DFT results

Compound  Space group  Case  Theory  Result
Au3CuSn4  P2/m  -3% uniaxial strain along [001]  r2SCAN meta-GGA  longest Au bond length in the first coordination shell 2.958 Å; average strain perpendicular to the loading direction 1.146 %
AuCu3Sn4 intermetallic  Pmma  -1% biaxial strain in the (001) plane  r2SCAN meta-GGA  longest Au bond length in the first coordination shell 2.933 Å; out-of-plane strain normal to (001) 1.043 %
Au3Ag2In2Sn2 intermetallic  Imm2  -  DFT (PBE)  longest Au bond length in the first coordination shell 2.902 Å
Ag3AuIn4N4I4  C2  +2.4% uniaxial strain along [010]  DFT (PBE)  longest Au bond length in the first coordination shell 2.096 Å; average strain perpendicular to the loading direction -0.580 %
Na4Au3 intermetallic  Cmmm  +0.5% biaxial strain in the (001) plane  DFT (PBEsol)  longest Au bond length in the first coordination shell 3.075 Å; out-of-plane strain normal to (001) -0.133 %
CuIn4AuSn4  C2  -0.75% biaxial strain in the (001) plane  DFT (PBEsol)  longest Au bond length in the first coordination shell 2.887 Å; out-of-plane strain normal to (001) 0.685 %
Mn3AuZn2  Cmmm  -0.8% uniaxial strain along [001]  DFT (PBEsol)  longest Au bond length in the first coordination shell 2.744 Å; average strain perpendicular to the loading direction 0.416 %
Ni2AuIn3 intermetallic  Cccm  at 5 GPa  DFT (PBEsol)  longest Au bond length in the first coordination shell 2.704 Å; (V − V0)/V0 -3.907 %
CoAuGeSi  Pmn2_1  -3.6% biaxial strain in the (010) plane  DFT (PBEsol)  longest Au bond length in the first coordination shell 3.005 Å; out-of-plane strain normal to (010) 4.596 %
indium gold oxide InAuO  Cmme  -1% biaxial strain in the (100) plane  DFT (PBEsol)  longest Au bond length in the first coordination shell 2.012 Å; out-of-plane strain normal to (100) 1.254 %
AuTe2I  Pmma  +3% biaxial strain in the (010) plane  r2SCAN meta-GGA  longest Au bond length in the first coordination shell 2.713 Å; out-of-plane strain normal to (010) -1.418 %
AuSn4 intermetallic  Ccce  -  DFT-LDA  longest Au bond length in the first coordination shell 2.867 Å
CuFeCoAu intermetallic  Pmm2  -0.8% biaxial strain in the (001) plane  DFT (PBE)  longest Au bond length in the first coordination shell 3.088 Å; out-of-plane strain normal to (001) 1.555 %
gold phosphide Au2P3  C2/m  -0.8% uniaxial strain along [010]  DFT (PBEsol)  longest Au bond length in the first coordination shell 2.345 Å; average strain perpendicular to the loading direction 0.339 %
PtAuSn8 intermetallic  C222  -  DFT (PBE)  longest Au bond length in the first coordination shell 2.929 Å
Au3Ag2Sn  C2/m  -1.2% biaxial strain in the (001) plane  DFT (PBEsol)  longest Au bond length in the first coordination shell 2.998 Å; out-of-plane strain normal to (001) 1.049 %